Compound	Symmetry	System	Method	Remark	Work function [eV]
(10-10) PdMnGe surface	P-62m	4.0 Å thick film	DFT (PBE)	-	4.4
VP	-	(10-10) film, about 8 Å thick, with S for the outermost P	DFT (PBEsol)	-	4.4
(010) MoW surface	Cmmm	18.0 Å thick film	optB88-vdW	-	4.5
(10-10) TaZrC2 surface	R-3m	3.7 Å thick film	DFT (PBE)	-	3.2
(100) CuCoCr surface	Imm2	3.7 Å thick film	DFT (PBEsol)	doubtful	4.4
Nb2CN	Pmmn	(001) surface, 18.8 Å film	DFT (PBE)	-	3.2
(001) CrB-type NiZr surface	-	10.0 Å thick film	DFT (PBEsol)	-	4.0
(11-20) ZnCu surface	R-3m	6.5 Å thick film	DFT-LDA	-	4.7